Simulation summary

Crystal, System, Theory, Intrinsic atomic orbital (IAO) charge on the Si center [e], Intrinsic atomic orbital (IAO) charge of the departing germanium [e]
"second intermediate in the aqueous cleavage of the Si-Ge bond of Si(OH)2-Ge on an edge of a ten-atom cage cut from silicon and capped with H, as on a (100) face, with Si elsewhere (a cluster model of SiGe) by water", "3 further explicit waters, in pure water, associative path; at this point: with the bond broken and a new group on the center", ωB97M-V/SMD//B3LYP-D4, 1.57, -0.47